First-principles data

* Pb$_2$MgSnTe$_4$ (P4mm): PET-OMat-S (machine-learned potential) volume 32.9 Å³ per atom
* Mn6InGaC2 (Fm-3m), -2% uniaxial strain along [001]: PBEsol volume 10.9 Å³ per atom